Computed values

When gaseous Hf(MeCp)2 (name: bis(methylcyclopentadienyl)hafnium) is calculated with B2GP-PLYP-D3(BJ)//ωB97X-D3(BJ) (remark: not checked against measurements; a ground state's spin is unsure; more diffuse functions might bind the anion more), the EA_ad is 0.21 eV.
When gaseous FeCp (name: (cyclopentadienyl)iron) is calculated with B2GP-PLYP-D3(BJ)//ωB97X-D3(BJ) (remark: not checked against measurements; a ground state's spin is unsure), the EA_ad is 0.65 eV.
We ran PBE0-D3(BJ)//ωB97X-D3(BJ) on gaseous Hf(NHMe)(OMe)3 (name: trimethoxo(methylamido)hafnium) (remark: not checked against measurements; the ion is at best metastable) and found that its EA_ad is -0.51 eV and its anion vertical detachment energy is 0.48 eV.
When gaseous HfCl2(NHMe) (name: dichloro(methylamido)hafnium) is calculated with ωB97M-V//ωB97X-D3(BJ) (remark: not checked against measurements), the EA_ad is 0.88 eV.
When gaseous AlHEt2 (name: diethylhydridoaluminium) is calculated with CCSD(T)//ωB97X-D3(BJ) (remark: not checked against measurements; the ion is at best metastable), the EA_ad is 0.15 eV and the anion vertical detachment energy is 0.82 eV.
We ran ωB97M-V//ωB97X-D3(BJ) on gaseous GaBr2(NCMe) (name: (acetonitrile)dibromogallium) (remark: not checked against measurements) and found that its adiabatic EA (anion relaxes to weakly associated fragments) is 3.15 eV.
When gaseous CoCp(CNMe) (name: (cyclopentadienyl)(methyl isocyanide)cobalt) is calculated with ωB97M-V//ωB97X-D3(BJ) (remark: not checked against measurements; spin-contaminated), the EA_ad is 0.45 eV and the anion vertical detachment energy is 0.94 eV.
When gaseous BH (name: boron monohydride) is calculated with B2GP-PLYP-D3(BJ)//ωB97X-D3(BJ) (remark: not checked against measurements; more diffuse functions might bind the anion more), the EA_ad is 0.15 eV and the anion vertical detachment energy is 0.14 eV.
We ran B2GP-PLYP-D3(BJ)//ωB97X-D3(BJ) on gaseous Se(NHMe)2 (name: bis(methylamido)selenium) (remark: not checked against measurements; the ion is at best metastable) and found that its adiabatic EA (anion relaxes to weakly associated fragments) is -0.26 eV and its VDE of the anionic complex of weakly interacting fragments is 2.04 eV.
We ran PBE0-D3(BJ)//ωB97X-D3(BJ) on gaseous AlH2(nBu) (name: butyldihydridoaluminium) (remark: not checked against measurements) and found that its EA_ad is 0.30 eV and its anion vertical detachment energy is 0.99 eV.
When gaseous BuPO3H2 (name: butylphosphonic acid) is calculated with r2SCAN-D4//ωB97X-D3(BJ) (remark: not checked against measurements; more diffuse functions might bind the anion more; the ion is at best metastable), the EA_ad is -0.13 eV and the anion vertical detachment energy is 0.25 eV.
We ran CCSD(T)//ωB97X-D3(BJ) on gaseous TeOF2 (name: difluorooxotellurium) and found that its EA_ad is 1.92 eV.
We ran r2SCAN-D4//ωB97X-D3(BJ) on gaseous SbFCl (name: chlorofluoroantimony) (remark: not checked against measurements; a ground state's spin is unsure) and found that its EA_ad is 1.51 eV and its anion vertical detachment energy is 1.61 eV.
When gaseous SiEt (name: ethylsilicon) is calculated with ωB97M-V//ωB97X-D3(BJ), the EA_ad is 0.76 eV.
We ran ωB97M-V//ωB97X-D3(BJ) on gaseous SiH(C2H4) (name: (ethylene)hydridosilicon) (remark: not checked against measurements) and found that its EA_ad is 1.74 eV.
When gaseous Nb(NtBu)Cl2 (name: (tert-butylimido)dichloroniobium) is calculated with PBE0-D3(BJ)//ωB97X-D3(BJ) (remark: not checked against measurements; a ground state's spin is unsure), the EA_ad is 1.64 eV and the anion vertical detachment energy is 1.94 eV.